Calculated properties

At the SevenNet-l3i5 (machine-learned potential) level, a (010)-oriented surface of orthorhombic Mo2NbTaW2 (#38) (4.5 Å slab) shows a surface energy σ of 2.50 J/m^2.

At the SevenNet-0 (machine-learned potential) level, orthorhombic Hf6MoN4Zr (#44) (remark: doubtful: the cell and its end members may not have kept one structure) shows an energy of mixing ΔE_mix (reference states: Hf3ZrN2 and Hf3MoN2, both in space group Amm2) of 22.51 meV atom⁻¹.